Calculated properties

| Compound | Symmetry | System | Method | Remark | Bulk modulus [GPa] | experiment |
|---|---|---|---|---|---|---|
| RbK₄CuSb₂ | R3̄m, #166 | - | PET-MAD-S 1.6 (machine-learned potential) | - | 19 | - |
| Sc₃ZrIr₂Rh₂ | P4mm, #99 | - | PET-OMAD-S (machine-learned potential) | - | 154 | - |
| Ag₃PS₄ | P4̄3m, #215 | - | DFT (PBEsol) | - | 66 | - |
| NbPt₂Ni | I4/mmm, #139 | - | DFT (r2SCAN) | - | 262 | - |
| ZrCu₄Cd | F4̄3m, #216 | - | PET-OMat-S (machine-learned potential) | - | 118 | - |
| Y2HfN2S2 | I4/mmm | - | MACE-MPA-0 (machine-learned potential) | - | 130 | - |
| WMo₂Ni | P4/mmm, #123 | - | DFT (r2SCAN) | - | 264 | - |
| NaInS₂ | I4̄2d, #122 | - | PET-OMat-S (machine-learned potential) | - | 31 | - |
| pyrite PtP₂ | - | - | DFT (PBEsol) | - | 197 | - |
| Fe₄Ni₃Mn | Pmmm, #47 | - | PET-OMat-S (machine-learned potential) | - | 111 | - |
| FeIr2Al4 | I4/mmm | on the lattice of FeCo2Al4 | DFT (r2SCAN) | - | 283 | - |
| C₄H₆Se₄ | P2₁/c, #14 | - | rVV10 | doubtful: the cells may differ in a second way, such as a distortion that only some of them made, so their differences needn't come from the stated change | 19 | - |
| Sr₃Nb₂TiO₉ | P3̄m1, #164 | - | DFT (PBEsol) | - | 186 | - |
| MoIr₃Si₅ | P3m1, #156 | - | DFT (PBEsol) | - | 210 | - |
| BeZn₂SeTe₂ | P3m1, #156 | - | PET-OMAD-S (machine-learned potential) | - | 55 | - |
| L10 VRh | - | - | DFT (PBEsol) | - | 259 | - |
| TiV₂CrN₄ | Imma, #74 | ordering with Imma symmetry, 62% of pairs unlike | MACE-MPA-0 (machine-learned potential) | - | 256 | - |
| SnS | P2₁/m, #11 | - | rev-vdW-DF2 | - | 36 | SnS (gamma): bulk modulus = 86 GPa |
| HfIrIn₅ | P4/mmm, #123 | - | DFT (PBEsol) | - | 98 | - |
| Ga₆NP₄As | P3m1, #156 | - | GFN1-xTB (tight binding) | - | 69 | - |
| CrFe₂Al | F4̄3m, #216 | - | DFT (r2SCAN) | - | 117 | - |
| RuNiCoGa | F-43m | - | MACE-MPA-0 (machine-learned potential) | - | 195 | - |
| CdHg₃Zn₃S₇ | R3m, #160 | - | Stillinger-Weber (force field) | - | 83 | - |
| Ir₇Cd | Fm3̄m, #225 | - | SevenNet-0 (machine-learned potential) | - | 300 | - |